HSEsol run on Y2NiF8 (space group C2/m), (110) surface, 11.0 Å film finished: theoretical band gap = 6.0 eV
r²SCAN+rVV10 run on Mg2FeRh4Ge (space group P4/mmm), neutral Rh_Mg (site 1 of 2), pure-element reservoirs, 32-atom supercell finished: formation energy = 2.0 eV
PBEsol run on PdAu4Ag4 (110) (space group I4/mmm), film 12.2 angstroms in thickness finished: work function = 4.8 eV
r²SCAN run on BaSrLa2F10 (space group I4/mmm) finished: volume = 15 Å³/atom
r²SCAN run on MgSc3Pt2 (space group Pmc21), Zr_Sc (site 1 of 3), on 1 of 12 sublattice sites finished: substitution energy = 0.4 eV
r²SCAN run on orthorhombic ZnSiN2, Mn_Si, on 1 of 8 sublattice sites finished: substitution energy = 3.7 eV
HSE06 run on TiNbO4, (110) slab, t_film ≈ 7 Å, surface ∥ parent {100}_tet finished: density of states within about 0.2 eV of the Fermi level = 0.129 states/eV per atom
r²SCAN run on CaPbSn2O6 (space group Amm2), Sc substituting for Ca, 16.7% Sc finished: lattice constant a = 3.834 Å, lattice constant b = 7.780 Å, lattice constant c = 9.487 Å, mean distance from the doped site to its 8 nearest neighbours = 2.329 Å, change in volume per atom = -0.080 %
PBEsol run on Ba4CaAg (110) (space group P4/mmm), film 5.8 angstroms in thickness finished: work function = 2.3 eV
PBEsol+DMFT run on NbAu6Ni (space group P4/mmm) finished: largest lasting moment of a d shell in the paramagnet = 1.000 μB, largest instantaneous moment of a d shell = 2.025 μB, mass enhancement of the quasiparticles = 1.604
PBEsol run on chalcopyrite MgSnSb2, In_Mg, on 1 of 10 sublattice sites (remark: doubtful) finished: substitution energy = 0.5 eV
PBEsol run on HfAuIn (space group P-6m2), Mg_In, on 1 of 12 sublattice sites finished: density of states within about 0.4 eV of the Fermi level = 0.512 states/eV per atom